## ZrSnSe2Te2 [P-3m1]
r2SCAN+rVV10 results
density of states within about 0.2 eV of the Fermi level: 0.158 states/eV per atom